Simulation summary

We ran GGA-PBEsol on CdI₃K in Pm-3m (pressure: 8 GPa) and found that its density of states within about 0.2 eV of the Fermi level is 0.151 states/eV per atom. When HfNW in Cm is calculated with SCAN, the density of states within about 0.2 eV of the Fermi level is 0.298 states/eV per atom. When N₄Nb₂TaV in R-3m is calculated with LDA, the density of states within about 0.2 eV of the Fermi level is 0.582 states/eV per atom. When Sc3NTe3 in P-62m is calculated with LDA, the density of states within about 0.2 eV of the Fermi level is 0.120 states/eV per atom. We ran GGA-PBE on Ge₃Pb in P-6m2 and found that its density of states within about 0.2 eV of the Fermi level is 0.161 states/eV per atom, its shear modulus (Hill average) is 24.60 GPa, its Young's modulus (Hill average) is 62.42 GPa, its elastic constant C11 is 79.54 GPa, its elastic constant C12 is 32.17 GPa and its elastic constant C13 is 22.39 GPa. When Cl₃HgK in Pm-3m (in the KCdCl₃ lattice) is calculated with GGA-PBEsol, the density of states within about 0.2 eV of the Fermi level is 0.092 states/eV per atom. When N₂SiZn in P-6m2 is calculated with r²SCAN, the density of states within about 0.2 eV of the Fermi level is 0.258 states/eV per atom and the mean Fermi velocity is 5.162 10⁵ m/s. We ran WC on Ti3Co3GeSi2 in P-62m (at 6 GPa) and found that its density of states within about 0.2 eV of the Fermi level is 0.713 states/eV per atom. We ran rVV10 on N₅TiZr₄ in C2/m ((001) biaxial strain, ε = +3%) and found that its density of states within about 0.2 eV of the Fermi level is 0.404 states/eV per atom. We ran LDA on L12 Pt₃Ti in Pm-3m and found that its density of states within about 0.2 eV of the Fermi level is 0.434 states/eV per atom, its mean Fermi velocity is 2.604 10⁵ m/s, its shear modulus (Hill average) is 130.6 GPa, its Young's modulus (Hill average) is 339.8 GPa, its elastic constant C11 is 410.0 GPa and its elastic constant C12 is 221.4 GPa. When rock-salt CNb in Fm-3m ((001) biaxial strain, ε = -2.4%) is calculated with GGA-PBEsol, the density of states within about 0.2 eV of the Fermi level is 0.343 states/eV per atom, the mean Fermi velocity is 8.438 10⁵ m/s, the energy relative to the unstrained cell is 35.66 meV/atom and the mean in-plane stress, positive in tension is -22.42 GPa. We ran optB88-vdW on Hf₂N₄TiZr in P2/m and found that its density of states within about 0.2 eV of the Fermi level is 0.392 states/eV per atom.